Calculated properties

Task: estimate the CCSD(T)//ωB97X-D3(BJ) result for the gas-phase dissociative electron attachment e⁻ + SnMe2(vinyl) → SnMe2 + C2H3⁻ (remark: not checked against measurements).
Answer: thermochemical threshold at 0 K 1.35 eV

Task: estimate the r²SCAN-D4//ωB97X-D3(BJ) result for the gas-phase DEA reaction MoHF$_{2}$ + e⁻ → MoHF + F⁻ (remark: not checked against measurements).
Answer: thermochemical threshold at 0 K 2.08 eV

Task: estimate the CCSD(T)//ωB97X-D3(BJ) result for the gas-phase dissociative electron attachment e⁻ + Si(O)MeF → Si(O)Me + F⁻ (remark: not checked against measurements).
Answer: thermochemical threshold at 0 K 3.10 eV

Q: What does CCSD(T)//ωB97X-D3(BJ) give for the dissociative attachment of a free electron to GeFBr$_{2}$ (gas phase, products GeBr$_{2}$⁻ and F) (remark: not checked against measurements)?
A: The thermochemical threshold at 0 K is 1.63 eV.

Task: estimate the PBE0-D3(BJ)//ωB97X-D3(BJ) result for the gas-phase DEA reaction AlCl$_{2}$ + e⁻ → AlCl + Cl⁻ (remark: not checked against measurements).
Answer: thermochemical threshold at 0 K -0.41 eV

Task: estimate the B2GP-PLYP-D3(BJ)//ωB97X-D3(BJ) result for the gas-phase dissociative electron attachment e⁻ + Si(SiCl3)Cl → SiCl⁻ + SiCl3 (remark: not checked against measurements).
Answer: thermochemical threshold at 0 K 1.37 eV

Task: estimate the CCSD(T)//ωB97X-D3(BJ) result for the dissociative attachment of a free electron to GaHI (gas phase, products GaH⁻ and I) (remark: not checked against measurements).
Answer: thermochemical threshold at 0 K 1.49 eV

Q: What does B2GP-PLYP-D3(BJ)//ωB97X-D3(BJ) give for e + Si(NH$_{2}$) → Si+ + NH$_{2}$- + e (ion-pair production, gas phase) (remark: not checked against measurements)?
A: The thermochemical threshold at 0 K is 11.69 eV.